Computed values

We ran r2SCAN+D4 on an I dopant on a Se site in BiLa$_{3}$Se$_{2}$ [P$\bar{3}$m1] (1-in-8 replacement) and found that its density of states within about 0.4 eV of the Fermi energy is 0.510 states/eV per atom. We ran r²SCAN on a Bi dopant on a Ti site in B2 CoTi (1-in-16 replacement) and found that its density of states within about 0.4 eV of the Fermi energy is 0.606 states/eV per atom, its spin polarization around the Fermi energy is 67.63 %, its net spin magnetic moment per cell is 15.88 μ_B and its max. atomic spin moment m$_{s}$ is 1.463 μ_B. We ran HSE06 on a vanadium dopant on a Nb site (site 1 of 2) in Sn$_{2}$MoNb$_{5}$ [P$\bar{4}$m2] (5% V-doped) and found that its density of states within about 0.4 eV of the Fermi energy is 0.762 states/eV per atom. We ran PBEsol on RuCeSi$_{3}$ [I4mm] and found that its density of states within about 0.4 eV of the Fermi energy is 1.605 states/eV per atom.